Calculated properties

| Compound | Symmetry | System | Functional | Remark | Isotropic part of the zinc-67 hyperfine coupling [MHz] | ⁶⁷Zn anisotropic hyperfine constant b (A∥ = a + 2b) [MHz] |
|---|---|---|---|---|---|---|
| w-aluminum nitride | - | (Y_{Al} + Zn_{Al}) complex, charge +1, spin 1, about C1 symmetry, nucleus: Zn with 4 N at 1.93 to 2.19 Å, part of the defect, 1.96 Å from the atom with the most spin | DD-PBE0 on HSE06 geometries | the isotropic part lacks core polarization | -47.9 | 2.52 |
| monoclinic IGZO (InGaZnO4) | P2/m | Re_{Ga} defect, Ga and Zn ordered in rows, charge +2, spin 1, about Cs symmetry, nucleus: Zn with 4 O at 1.93 to 2.07 Å, 3.29 Å from the atom with the most spin, mean of 2 alike | PBEsol on HSE06 geometries | the isotropic part lacks core polarization | 8.77 | 0.27 |
| zincite (zinc oxide) | - | (N_{O} + S_{O}) complex, charge +2, spin 1/2, about C1 symmetry, nucleus: Zn with 3 O at 1.92 to 1.95 Å and 1 S at 2.33 Å, 3.24 Å from the atom with the most spin | r2SCAN on HSE06 geometries | the isotropic part lacks core polarization | -7.20 | 0.79 |
| rutile TiO2 | P42/mnm | Zn on Ti's site, charge -1, spin 1/2, about Cs symmetry, nucleus: Zn with 6 O at 2.05 to 2.11 Å, part of the defect, 2.11 Å from the atom with the most spin | r2SCAN on HSE06 geometries | this charge is never the stable one; the isotropic part lacks core polarization | -10.7 | -0.68 |